As2F2OSr2Ti2 (#139) by SevenNet-0 (machine-learned potential) => cell volume per atom 18.3 A^3/atom
TeZr (#186) by vdW-DF-cx => total energy with respect to the P-6m2 structure 599.4 meV per atom
Kr (Fm-3m), at 6 GPa by HSE06+BSE => 50th-percentile optical transition energy 11.11 eV
C8H6N2O2S4 (#2), at 6 gigapascals by HSE06+D3 => theoretical energy gap 1.30 eV
Sc8Au6CdIn (C2/m) by PET-OMAD-S (machine-learned potential) => cell volume per atom 19.4 A^3/atom
Al3F4GaS4 (#156) by HSE06+D3 => bulk modulus B 28 GPa
Ag4Al3Cu (#10) by HSE06 (remark: doubtful) => arithmetic mean of the Voigt and Reuss shear moduli 35.00 GPa, Poisson's ratio ν_H in the Hill approximation 0.340, polycrystalline longitudinal sound velocity 4.406 km s⁻¹, polycrystalline transverse sound velocity 2.168 km s⁻¹, θ_D from elastic constants 287.3 K
AgSSeY (#4), at 4 gigapascals by optB88-vdW => m_h* (harmonic average over directions) 0.515 m_e
La2Cu3Al4Ge (P-4m2), on the lattice of La2Au3Al4Ge by HSEsol+SOC => theoretical energy gap 0.00 eV
Co2FeHf3 (#164) by BEEF-vdW (remark: doubtful: it includes the strain energy of another functional's geometry) => ΔE_f -0.36 eV/atom
CSi4Sn (#156) by BEEF-vdW => cell volume per atom 18.7 A^3/atom
Ge2NiPd (#11), at 3 gigapascals by PBEsol => cell volume per atom 14.2 A^3/atom
ScMnNi4 (F-43m) by r2SCAN => cell volume per atom 12.7 A^3/atom
As2GeMg (#122), at 2 gigapascals by HSE06 => cell volume per atom 23.9 A^3/atom
AlGaMgSe3Te (#1) by HSE06 => θ_D from elastic constants 235.0 K
8H-CSi (#186), under +1.8% shear between [11-20] and [1-100] by CAM-B3LYP => lowest photon energy hν with α ≥ 10 μm⁻¹ 8.637 eV, spectral reflectance at 589 nm 14.20 %, real refractive index (589 nm) 2.210, Im(ñ) at 589 nm 0.000, real refractive index (193 nm) 2.522, Im(ñ) at 193 nm 0.000; vs experimental value: unstrained CSi (α, wurtzite, P63mc): refractive index = 2.65 (300 K)
Al3Cu3Ru (#160) by r2SCAN => cell volume per atom 13.4 A^3/atom
Ba2H2Se (#139), -1.6% [100] uniaxial strain by PBEsol => strain-induced change in total energy 1.424 meV per atom, uniaxial tensile stress (negative in compression) -1.157 GPa
SSb4SeTe4, free-standing 2D crystal, +2% uniaxial strain along the shortest lattice vector, other dimensions fixed by r2SCAN => theoretical energy gap 0.91 eV
Pd3Al (I4/mmm) by PBEsol => ΔE_f -0.62 eV/atom
Au5Ta (#123) by r2SCAN => ΔE_f -0.05 eV/atom
Ge4SeTe3 (#26), (001) biaxial strain, ε = +1.5% by LDA => theoretical energy gap 0.41 eV
BaF5Pd (#71), (001) biaxial strain, ε = +0.5% by PBEsol => cell volume per atom 18.9 A^3/atom
N3PSi2 (#4), cell parameters taken from Ge2PN3 by revTPSS => m_h* (harmonic average over directions) 0.739 m_e, 50th-percentile optical transition energy 5.452 eV
CdHg2S4Zn (#1) by PBEsol => m_e* 0.04 m_e
NiCu9 (Cm), -3% uniaxial strain along [001], other dimensions held by PBEsol => theoretical energy gap 0.00 eV; vs experimental value: unstrained Cu0.9Ni0.1 (alloy): band gap = 0 eV (metallic, no gap)
Ga3Ir2Mg2 (#12) by PET-OMat-S (machine-learned potential) => cell volume per atom 17.4 A^3/atom
AgCdCuGeSe2Te2 (#1), +2% [010] uniaxial strain by PET-MAD-S 1.6 (machine-learned potential) => cell volume per atom 27.5 A^3/atom
C4TaV2W (#12) by PET-OMat-S (machine-learned potential) => arithmetic mean of the Voigt and Reuss shear moduli 174.6 GPa, aggregate Young's modulus Y (VRH) 436.8 GPa, Poisson's ratio ν_H in the Hill approximation 0.251, polycrystalline longitudinal sound velocity 7.010 km s⁻¹, polycrystalline transverse sound velocity 4.044 km s⁻¹, θ_D from elastic constants 620.4 K
GeSe2 (I-42d), on the lattice of GeS2 by HSE06 => theoretical E_g^dir 2.575 eV; vs experimental value: unstrained GeSe2 (P21/c): band gap = 2.5 eV (crystalline)
C2N2TaW3 (#8), +0.8% [001] uniaxial strain by SCAN => average DOS within approximately ±0.2 eV of the Fermi level 0.211 states/eV per atom
CHN (#107), at 2 gigapascals by rev-vdW-DF2 => cell volume per atom 10.8 A^3/atom